First-principles data

revPBE predicts that ordered Ge0.1Si0.9 [#82] (remark: doubtful) has a m_e* of 0.27 mₑ.
Experiment gives Au (Fm-3m) a shear modulus of 28 GPa (hard), a Young's modulus of 82.7 GPa (fcc), a C11 of 186 GPa (fcc) and a C12 of 164.5 GPa (single crystal). PBE predicts that Au has an average DOS within approximately ±0.2 eV of the Fermi level of 0.291 states/eV per atom, an average Fermi velocity of 13.29 10⁵ m/s, a G_VRH of 19.12 GPa, a Young's modulus (Voigt–Reuss–Hill average) of 54.86 GPa, an elastic constant C11 of 155.7 GPa and an elastic constant C12 of 133.4 GPa.
In the lab, AlSb (phase not stated) shows a band gap of 1.6 eV (indirect, conduction minimum near X). LDA (VWN) gives wurtzite AlSb a calculated E_g of 0.84 eV.
MACE-MPA-0 (machine-learned potential) predicts that alpha-CaF2 (+0.5% axial strain in the [001] direction) has a wavenumber of the lowest-lying optical phonon at the Brillouin zone centre (negative if imaginary) of 207.9 cm⁻¹.
r2SCAN predicts that TaNb5P6 [P-6] has a volumetric mass density of 6.380 g/cm3, a mean nearest-neighbor separation of 2.441 angstrom, a lattice parameter a of 6.181 angstrom, a cell parameter along the c axis of 6.539 angstrom and a mean P-site bond distance (CN = 5) of 2.495 angstrom.
Measurements on SiC (P63mc) find a band gap of 3.2 eV (2H). HSE06@PBE predicts that 2H-SiC [#186] has a calculated E_g of 3.22 eV.
MACE-MPA-0 (machine-learned potential) predicts that titanium lead niobium oxide (TiPb2NbO6) [#25] has an atomic volume of 13.7 Å³/atom.
AM05 predicts that silver gold oxide (AgAu3O2) [#166] (remark: without LO-TO splitting) has a highest optical phonon frequency at Γ of 570 cm⁻¹.
As measured, LaFeO3 (orthorhombic perovskite, Pnma) has a saturation moment per atom of 0.0088 μB (single crystal, in a saturating field, weak ferromagnetic moment of canted antiferromagnet, bulk). HSEsol predicts that rhombohedral LaFeO3 has a magnetization M of 1.00 μB per atom.
PET-OMat-S (machine-learned potential) predicts that NiAs-type AlP [#194] (+0.5% equibiaxial strain in (0001)) has an atomic volume of 16.3 Å³/atom.
PET-OMAD-S (machine-learned potential) predicts that ZrAl3-type Pd3In [I4/mmm] (started as I4/mmm (form 1)) has an E_f of -0.47 eV atom⁻¹.
PBE gives SnGe3HfSiP8 [#6] an E_f of 0.07 eV atom⁻¹.